## GeSi2As3 (C2/m), point defect V_{As}, 4i, frac. coords. 0.34 0 0.95, growth conditions minimizing the defect's E_form
r²SCAN+rVV10 with HSE06 band edges results
remark: further charges may be stable
formation energy with Fermi level in mid gap: 1.87 eV